[vdW-DF-C09] WMo3S7Se (P3m1, #156), +2% biaxial strain in the (0001) plane, other dimensions held (remark: doubtful: the gap is so narrow that the bands may be inverted): harmonic average of the effective mass of holes over crystal directions = 0.787 mₑ
[r2SCAN+rVV10] magnesium germanium diphosphide (I-42d, #122): harmonic average of the effective mass of holes over crystal directions = 0.295 mₑ
[DFT-r2SCAN] Sc3Ga2AlN6 (Cm, #8), -0.8% biaxial strain in the (100) plane: harmonic average of the effective mass of holes over crystal directions = 0.893 mₑ
[PBE+U] HfZrTi2O8 (Pm), +1.6% biaxial strain in the (001) plane: harmonic average of the effective mass of holes over crystal directions = 2.574 mₑ
[DFT-PBEsol] Li5PS4Cl2 (Amm2, #38), -0.5% biaxial strain in the (001) plane: harmonic average of the effective mass of holes over crystal directions = 1.312 mₑ, strain-induced change in total energy = 0.227 meV atom⁻¹, mean in-plane stress σ∥ (positive = tensile) = -0.343 GPa
[DFT-r2SCAN] Rb5AgTe3 (P-62m, #189), at 2 GPa: harmonic average of the effective mass of holes over crystal directions = 1.398 mₑ
[DFT-PBEsol] TiSiC2 (P3m1, #156), on the lattice of ZrSiC2: harmonic average of the effective mass of holes over crystal directions = 0.687 mₑ
[DFT-PBE] Sc3InAlN5 (Cm, #8), on the lattice of Sc3GaAlN5: harmonic average of the effective mass of holes over crystal directions = 0.624 mₑ
[DFT-PBEsol] MgBi2TiO6 (R-3, #148): harmonic average of the effective mass of holes over crystal directions = 1.012 mₑ
[DFT-PBE] In3GaS4, nanosheet, -1% biaxial strain in its plane: harmonic average of the effective mass of holes over crystal directions = 2.671 mₑ
[DFT-PBE] ZrMoO5 (Pm, #6), +1% biaxial strain in the (010) plane: harmonic average of the effective mass of holes over crystal directions = 1.983 mₑ, strain-induced change in total energy = 2.061 meV atom⁻¹, mean in-plane stress σ∥ (positive = tensile) = 2.620 GPa
[DFT-PBE] HfZr2O6 (C2) (remark: doubtful): harmonic average of the effective mass of holes over crystal directions = 2.160 mₑ
[DFT-PBEsol] rock-salt silver(I) iodide: harmonic average of the effective mass of holes over crystal directions = 0.363 mₑ
[DFT (LDA)] Na2H2OSe (Pm, #6), at 12 GPa (remark: doubtful): harmonic average of the effective mass of holes over crystal directions = 0.675 mₑ
[vdW-DF2] scandium orthoniobate (P-4m2, #115): harmonic average of the effective mass of holes over crystal directions = 1.345 mₑ
[LAK] Mg3HgF8 (C2/m) (remark: doubtful): harmonic average of the effective mass of holes over crystal directions = 7.001 mₑ
[DFT (LDA)] Mg5SSe2Te2 (Imm2, #44) (remark: doubtful): harmonic average of the effective mass of holes over crystal directions = 0.714 mₑ
[DFT-PBE] MgPb2Zn5Te8 (P3m1): harmonic average of the effective mass of holes over crystal directions = 0.480 mₑ
[DFT-PBEsol] InBPSb (R3m, #160): harmonic average of the effective mass of holes over crystal directions = 0.152 mₑ, GH = 46.37 GPa, E_Hill = 115.8 GPa, single-crystal elastic constant C11 = 141.8 GPa, single-crystal elastic constant C12 = 41.28 GPa
[GLLB-SC] bütschliite K2CaC2O6 (remark: doubtful): harmonic average of the effective mass of holes over crystal directions = 2.968 mₑ
[DFT-r2SCAN] Ge4S3Se5 (C2, #5), +2% biaxial strain in the (001) plane: harmonic average of the effective mass of holes over crystal directions = 1.714 mₑ
[WC] Cd5Se2Te3 (Cm, #8): harmonic average of the effective mass of holes over crystal directions = 0.132 mₑ
[DFT (LDA)] KAsCO (R3m, #160) (remark: doubtful): harmonic average of the effective mass of holes over crystal directions = 1.260 mₑ
[DFT-PBE] Mg3ZnO4 (Pm-3m, #221), +1.5% shear strain between [001] and [110] (remark: doubtful): harmonic average of the effective mass of holes over crystal directions = 0.817 mₑ